At the HSE06 hybrid DFT level, the (11-20) surface plane of rhombohedral NiPdCo3 in R3m (5.1 Å slab) (remark: doubtful: it includes the strain energy of another functional's geometry) shows a surface formation energy of 1.52 J/m^2. According to DFT (PBEsol), the (001) surface plane of monoclinic Ag2TeO3 (silver tellurite) in P21/c (7.2 Å slab) has a surface formation energy of 0.42 J/m^2. According to DFT-LDA, the (110) surface plane of tetragonal Al2CO (aluminum monoxycarbide) in I-42d (7.8 Å slab) (remark: doubtful: it includes the strain energy of another functional's geometry) has a surface formation energy of 2.26 J/m^2. At the r2SCAN meta-GGA level, the (001) surface plane of tetragonal ordered ScTa0.5Nb0.5Ge in P-4m2 (7.4 Å slab) shows a surface formation energy of 1.14 J/m^2. At the PET-OMAD-S+D3(BJ) (machine-learned potential) level, the (010) surface plane of monoclinic PdZrSrTe3 in P21/m (6.2 Å slab) shows a surface formation energy of 1.15 J/m^2. According to SevenNet-l3i5 (machine-learned potential), the (11-20) surface plane of rhombohedral BiInO2 in R-3m (8.4 Å slab) has a surface formation energy of 0.58 J/m^2. According to optB88-vdW, the (10-10) surface plane of hexagonal Ga3RhSc2 in P63/mmc (9.1 Å slab) (remark: doubtful: it includes the strain energy of another functional's geometry) has a surface formation energy of 1.28 J/m^2. At the HSE12s level, the (10-11) surface plane of rhombohedral NiHfSi in R-3m (3.5 Å slab) (remark: doubtful: it includes the strain energy of another functional's geometry) shows a surface formation energy of 1.92 J/m^2. At the r2SCAN meta-GGA level, the (100) surface of SmRu2Si2 in I4/mmm (4.2 Å film) shows a surface formation energy of 2.10 J/m^2. According to DFT (PBEsol), the (010) surface of FeAsTe in P21/c (9.1 Å film) has a surface formation energy of 1.23 J/m^2. According to vdW-DF-cx, the (010) surface of NbCoP in Pnma (3.6 Å film) (remark: doubtful: it includes the strain energy of another functional's geometry) has a surface formation energy of 2.95 J/m^2. At the DFT (PBEsol) level, the (110) surface plane of tetragonal Al2InTi3 in P4/mmm (6.1 Å slab) shows a surface formation energy of 1.73 J/m^2.